Computed values

## InFe2GaO6 in P-3m1, no spin
PBEsol results
a: 3.152 Å
lattice parameter c: 11.94 Å
density ρ: 6.342 g/cm3
mean nearest-neighbour distance: 1.923 Å

## monoclinic Pt₇PdGeSi₇ in No. 6, +0.75% uniaxial strain parallel to [001]
r²SCAN results
a: 5.616 Å
cell parameter along the b axis: 7.201 Å
lattice parameter c: 6.039 Å
density ρ: 11.84 g/cm3
mean nearest-neighbour distance: 2.426 Å
shortest Si–X distance (X in the first shell): 2.406 Å

## tetragonal SrPbSn₂O₆ in No. 121
PBEsol results
a: 5.681 Å
lattice parameter c: 8.283 Å
density ρ: 7.805 g/cm3
mean nearest-neighbour distance: 2.168 Å

## trigonal CoAuAl₃ in No. 156, -2% uniaxial strain parallel to [0001]
LDA results
a: 4.112 Å
lattice parameter c: 4.974 Å
density ρ: 7.680 g/cm3
mean nearest-neighbour distance: 2.420 Å
shortest Au–X distance (X in the first shell): 2.467 Å
distance from gold to the furthest atom in its first coordination sphere: 2.828 Å

## orthorhombic TaW₆ in No. 69, +2% biaxial strain parallel to (010)
PBE results
a: 3.259 Å
cell parameter along the b axis: 4.453 Å
lattice parameter c: 32.27 Å
density ρ: 18.21 g/cm3
mean nearest-neighbour distance: 2.759 Å
shortest Ta–X distance (X in the first shell): 2.759 Å

## Ta7Cr3B8 in P6/mmm
PBE results
a: 8.391 Å
lattice parameter c: 3.263 Å

## Hf3Co4Ni2Si6 in F222, +1% biaxial strain in the (001) plane
PBEsol results
a: 5.283 Å
cell parameter along the b axis: 9.715 Å
lattice parameter c: 15.56 Å
density ρ: 8.791 g/cm3
mean nearest-neighbour distance: 2.358 Å
shortest Si–X distance (X in the first shell): 2.232 Å

## cubic SnZn₃Hf₄O₁₂ in No. 204
PBEsol results
a: 7.778 Å
density ρ: 8.616 g/cm3
mean nearest-neighbour distance: 2.079 Å